Task: estimate the DD-r²SCAN result for a La dopant on a Hf site neighboring an O vacancy in monoclinic HfO₂ [P2₁/c, no. 14] (3-coordinate O site, mean O–Hf bond length 2.08 Å, spin-only moments 0 μB (charge -1) and 1 μB (charge -2)).
Answer: transition level above valence band (-1/-2) 5.99 eV and transition level below conduction band (-1/-2) 0.59 eV

Task: estimate the PBE0-D3(BJ)/SMD//B3LYP-D4 result for In–As oxidation by H₂O₂(aq) in InAs modeled as the InCl₂(H₂O)-AsH₂ cluster (3 extra explicit H2O, [etchant] = 1 M, multistep oxidation pathway) (remark: this method missed its lab check; B3LYP-D4 and ωB97M-V disagree, so the saddle may be misplaced; the metal has fewer neighbors than in many solids, so may react far more easily than its film; the metal may hold too few waters; ωB97M-V's barriers on metals are below measured ones).
Answer: Gibbs energy barrier at 25 °C (largest rise from the reactants or any minimum reached first) 87.3 kJ/mol and log10 of the Eyring rate per bond in s⁻¹ (25 °C, 1 mol/L of etchant) -2.5

Q: What does rev-vdW-DF2//r²SCAN+rVV10 give for the reaction C3H7Cl2OSi* + H2 → C3H8Cl2OSi + H* at a full inhibitor layer of trichloro(propyl)silane (bound by Si(nPr)Cl3 + H* → SiC3H7Cl2* + HCl; 2.7 per nm²) on a-Al₂O₃ slab with 7.2 surface OH per nm² (lateral cell area: 1.11 nm²) (remark: r2SCAN+rVV10 missed its lab check on layers' densities and losses; one patch of a glass that a learned potential made; the slab has a lower form)?
A: The activation barrier (from the adsorbed state) is 2.18 eV, the transition-state energy (relative to the separated reactants) is 2.05 eV, the reaction energy (from the separated reactants to the adsorbed products) is 2.02 eV, the reaction energy (from the separated reactants to the separated products) is 2.28 eV and the desorption energy of the gaseous product is 0.26 eV.

Q: What does r²SCAN on r²SCAN+rVV10 geometries give for an O atom (in CO; bonded to C; one of 2 alike) of the adsorbed product of the step W(CO)5* → W(CO)4* + CO* (earlier: W(CO)6 dissociates at its bond to CO) on clean Ru(0001) surface (surface concentration Γ = 0.99 nm⁻²) (remark: the product may have lower forms)?
A: The Bader charge of O (ground state) is -1.11 e, the Bader charge of O (with the core hole, counting its charge) is -0.71 e, the adsorbate's gain of Bader electrons with the core hole (which overstates the charge transfer) is 1.01 and the range of the initial-state O 1s shifts over the like atoms (highest less lowest) is 0.06 eV.

Task: estimate the PBEsol result for the perovskite compound SrTiO₃ (coherent (110) epilayer on SrRuO₃ substrate, SG Cc) (remark: not checked against measurements).
Answer: lowest zone-center optical phonon (20-atom cell, no LO-TO splitting) 30 cm-1 and highest zone-center optical phonon (20-atom cell, no LO-TO splitting) 820 cm-1

Q: What does ωB97X-D3(BJ) give for gaseous CuCl(N2)⁻ (doublet, anion of: chloro(dinitrogen)copper)?
A: The harmonic wavenumber (mode 1 of 6 in ascending order) is 74 cm-1, the harmonic wavenumber (mode 2 of 6 in ascending order) is 101 cm-1, the harmonic wavenumber (mode 3 of 6 in ascending order) is 214 cm-1, the harmonic wavenumber (mode 4 of 6 in ascending order) is 307 cm-1, the harmonic wavenumber (mode 5 of 6 in ascending order) is 431 cm-1 and the harmonic wavenumber (mode 6 of 6 in ascending order) is 1954 cm-1.

Task: estimate the LAK on r²SCAN geometries result for a Ga atom (bonded to 4 O at 1.82 to 1.84 Å) in amorphous indium gallium zinc oxide with an atomic ratio of In:Ga:Zn = 1:1:2 (pristine structure from quench run 4) (remark: such values missed their lab check; a learned potential made the glass; the sign means little, as η is near 1).
Answer: quadrupole coupling C_Q of ⁷¹Ga 6.7 MHz

Task: estimate the PBEsol on HSE06 geometries result for the model's only Ga atom bonded to six O in the amorphous In3GaZn2O8 in a stack of a-HfO₂ on a-In₃GaZn₂O₈ (remark: atoms' shifts narrowly missed their lab check; one small model of the interface).
Answer: initial-state Ga 2p binding-energy shift (relative to the mean line inside the amorphous In3GaZn2O8) 0.00 eV

Task: estimate the r²SCAN result for an Ag dopant on a Ti site in TiAlN₂ (titanium aluminum nitride) [I4₁/amd, no. 141] (ordered phase of the alloy) (remark: not checked against measurements).
Answer: solution energy (against bulk Ag and bulk Ti) 6.48 eV

Q: What does CCSD(T)//ωB97X-D3(BJ) give for the gas-phase dissociative ionization e⁻ + La(vinyl)Cl2 → La(vinyl)Cl + Cl⁺ + 2 e⁻ (remark: not checked against measurements)?
A: The thermochemical threshold energy at 0 K is 18.20 eV.

Task: estimate the transition-state theory on r²SCAN+rVV10 result for the reaction Cl* + H* → HCl(g) (recombinative desorption; both atoms leave one Ge atom) with both atoms from the first of two neighbouring top atoms that aren't dimerised (GeH-Cl and GeH-H) on Ge(001)-(2×1):H surface, apart from the reacting sites (2.56 nm² slab cell) (remark: this method missed its lab check on barriers).
Answer: log10 of the rate constant of crossing the barrier in s⁻¹ (300 °C) -2.5, log10 of the rate constant of crossing the barrier in s⁻¹ (400 °C) -0.1 and log10 of the rate constant of crossing the barrier in s⁻¹ (500 °C) 1.8

Task: estimate the transition-state theory on r²SCAN+rVV10 (no better than guessing on published processes) result for the initial uptake of tricarbonyl(trimethylenemethane)ruthenium after the inhibitor (dimethylamino)trimethylsilane (100 Pa; a layer with a one-molecule gap in each cell wherever it stays) on bare Mo(110) versus amorphous SiO2 with 4.1 OH per nm² (precursor at 10 Pa) (remark: this method missed its lab check on sticking probabilities; first steps on ideal surfaces, not a film's selectivity; one patch of a glass that a learned potential made; the limits are for a further step that takes 1 s or no time; the reference surface relaxed to a lower form; the slab has a lower form; this approach missed its lab check on selectivity; uptake on Mo(110) may be too high; uptake on SiO2 is rough).
Answer: lower limit of log10 of the uptake rate on Mo(110) over that on SiO2 (250 °C) 15.7 and upper limit of log10 of the uptake rate on Mo(110) over that on SiO2 (250 °C) 17.4

Q: What does PBE0-D3(BJ)//ωB97X-D3(BJ) give for the gas-phase dissociative ionization e⁻ + HfCl2(NEt2) → HfCl2 + NEt2⁺ (rearranged) + 2 e⁻ (remark: not checked against measurements)?
A: The thermochemical threshold energy at 0 K is 9.25 eV.

Task: estimate the RPBE result for the L12-Al₃Sc(111)/F (3.5 nm⁻²)/L12-Al₃Sc(111) stack (layers listed bottom to top, parallel close-packed rows, the two electrodes aligned) (remark: the same calculation in r2SCAN missed its lab check; an idealized interface; the parted faces rebuild).
Answer: work of separation (at the weakest cut) 1.37 J/m²

Q: What does r²SCAN+SOC + a Boltzmann size-effect model give for rock-salt SnAs [Fm3̄m, no. 225] (grain-boundary-free, perfectly rough surfaces (p = 0), orientationally averaged) (remark: not checked against measurements; its bulk resistivity comes from a calculation that missed its lab check; the phonons aren't converged)?
A: The thin-film resistivity at 295 K (5 nm thick) is 20.0 μΩ cm, the thin-film resistivity at 295 K (10 nm thick) is 14.7 μΩ cm, the thin-film resistivity at 295 K (20 nm thick) is 12.1 μΩ cm and the thin-film resistivity at 295 K (50 nm thick) is 10.6 μΩ cm.

Task: estimate the r²SCAN-D4//ωB97X-D3(BJ) result for the gas-phase dissociation In(C5Me5)Me → In(C5Me5) + CH3 (remark: not checked against measurements).
Answer: bond dissociation energy at 0 K 0.29 eV

Task: estimate the r²SCAN-D4/SMD//B3LYP-D4 with 12 explicit outer waters result for the substitution of NH₂OH for H₂O in aqueous [Hg(H₂O)₆]²⁺ to form [Hg(NH₂OH)(H₂O)₅]²⁺ (ligand, in any protonation state: hydroxylamine) (remark: the same calculation in ωB97M-V/SMD missed its lab check; the method's mean absolute error on like measurements is 1.9 log units).
Answer: log10 of the binding constant at 25 °C 6.6

Task: estimate the ωB97M-V//r²SCAN+rVV10 result for an inhibitor layer of benzaldehyde (bound by benzaldehyde + H* → C7H7O*) on a-SiO₂ slab with 4.1 surface OH per nm² (lateral cell area: 1.45 nm²) (remark: r2SCAN+rVV10 missed its lab check on layers' densities and losses; one patch of a glass that a learned potential made; the slab has a lower form; this layer may not form).
Answer: saturation coverage (until sites run out or further molecules gain over 0.5 eV less than the first) 3.4 molecules per nm²

Q: What does r²SCAN+rVV10 give for the SF₆/GaN(101̄0) adsorption system with a bare substrate (coverage 1.01 per nm², reacted: split into SF3 (on N), F (on N) and 2 × F (on Ga), 3 S-F bonds opened) (remark: not checked against measurements; other products may be lower)?
A: The reactive adsorption energy from the gas (negative if exothermic) is -2.50 eV.

Q: What does r²SCAN give for the La-Zn compound La₂Zn₁₇ [R3̄m, no. 166] (r2SCAN-optimized geometry)?
A: The mean Fermi velocity is 7.28 ×10⁵ m/s.

Q: What does ωB97M-V//ωB97X-D3(BJ) give for the gas-phase dissociative ionization e⁻ + Ag(MeCp) → Ag + MeCp⁺ + 2 e⁻ (remark: not checked against measurements; a ground state's spin is unsure)?
A: The thermochemical threshold energy at 0 K is 9.43 eV.

Task: estimate the CCSD(T)//ωB97X-D3(BJ) result for the gas-phase dissociative electron attachment e⁻ + Ru(Me-amd) → Ru⁻ + Me-amd (Me-amd: N,N'-dimethylacetamidinato) (remark: not checked against measurements; a ground state's spin is unsure; an atom's spin-orbit lowering may be too small).
Answer: thermochemical threshold energy at 0 K 1.87 eV

Q: What does r²SCAN+rVV10 give for MoCl₅ adsorbate on (2×1)-reconstructed diamond(100) terminated by one H per surface dimer atom (molecular adsorbate, areal density 0.99 nm⁻²) (remark: the gap nearly closes, so it's sensitive to the cell and method)?
A: The nonlocal dispersion term of the adsorption energy is -0.41 eV, the zero-point energy change on adsorption is 0.01 eV and the highest harmonic wavenumber of the adsorbate is 455 cm-1.

Task: estimate the rev-vdW-DF2 result for the reaction CH3C(CH2)N* → CH3CCH2* + N* on N-terminated ε-TaN(10-11).
Answer: C-N distance in the transition state (breaking bond) 2.12 Å, magnitude of the transition state's imaginary frequency (rigid slab) 312 cm-1, net Bader charge on the adsorbate in the transition state -1.77 e and zero-point correction to the forward barrier -0.09 eV

Q: What does rev-vdW-DF2 give for the reaction AlH2(Cp)* → AlH2* + (Cp)* on Al/Ir-terminated IrAl(110) (remark: the barrier may be far too high, as the path may not begin at the reactant's lowest pose)?
A: The Al-C distance in the transition state (breaking bond) is 2.86 Å, the magnitude of the transition state's imaginary frequency (rigid slab) is 95 cm-1, the net Bader charge on the adsorbate in the transition state is -0.36 e and the zero-point correction to the forward barrier is -0.01 eV.

Q: What does B2GP-PLYP-D3(BJ)//ωB97X-D3(BJ) give for the gas-phase dissociative electron attachment e⁻ + PHF2 → PF2⁻ + H (remark: not checked against measurements)?
A: The thermochemical threshold energy at 0 K is 2.41 eV.

Task: estimate the HSE06 ΔSCF result for a Ga atom (bonded to 4 O at 1.82 to 1.90 Å; 2.9 Å from the defect's centre; 6.9 Å into the amorphous InGaZnO4 from the interface) at an O vacancy (charge +2; 5.2 Å into the amorphous InGaZnO4 from the interface) in a stack of a-HfO₂ on a-InGaZnO₄ (remark: atoms' shifts narrowly missed their lab check; one small model of the interface; includes a wider rearrangement of the stack; atoms move off their sites).
Answer: core-level Ga 2p binding-energy shift (relative to the mean line inside the amorphous InGaZnO4 without the defect) -0.02 eV

Task: estimate the LDA result for Mg/V co-substituted wurtzite AlN with cation-site fractions of 4.17% Mg and 2.08% V (zero pressure, one Al₄₅Mg₂VN₄₈ SQS).
Answer: longitudinal sound speed along c at open circuit 10.62 km/s

Task: estimate the r²SCAN-D4//PBE0-D3(BJ) result for the gas-phase reaction SeH(tBu) → SeH2 + Me2C=CH2 (remark: not checked against measurements; the program warned about an electronic state).
Answer: activation enthalpy at 298 K (one step) 188.0 kJ/mol

Task: estimate the rev-vdW-DF2 result for the surface reaction CH₃C(C)CH₂_ads → CH₃CC_ads + CH₂_ads on Al₃Ta(110), Al termination.
Answer: C-C distance in the transition state (breaking bond) 2.21 Å, magnitude of the transition state's imaginary frequency (rigid slab) 285 cm-1 and zero-point correction to the forward barrier -0.08 eV

Q: What does HSE06 give for a Zr vacancy in ZrSiO₄ [I4₁/amd, no. 141] (most favourable atomic arrangement for each defect charge) (remark: a doubtful state; not checked against measurements)?
A: The slope of the formation energy with tensile biaxial strain in the (001) plane (charge -4, Fermi level at the valence band top) is -188 meV/% and the slope of the formation energy with tensile strain under uniaxial stress along [100] (charge -4, Fermi level at the valence band top) is -90 meV/%.

Q: What does r²SCAN give for an O atom (bonded to 2 In and 2 Ga; 3.05 Å from the defect) at an O vacancy holding two H (charge +2; as one H on metal and a hydroxyl; the missing O was bonded to 1 In and 2 Ga; nearest metals Ga at 2.0 Å, In at 2.0 Å, Ga at 2.5 Å, Zn at 3.5 Å and Ga at 3.5 Å) in amorphous indium gallium zinc oxide with an atomic ratio of In:Ga:Zn = 2:3:1 (remark: not checked against measurements; a learned potential made the glass; without the cell's charged background, about 0.2 eV higher per unit of positive charge; with the core hole its sign may differ)?
A: The initial-state O 1s binding-energy shift (relative to its element's mean in the defect-free film) is 0.43 eV and the initial-state O 1s binding-energy shift (relative to the same atom without the defect) is 0.53 eV.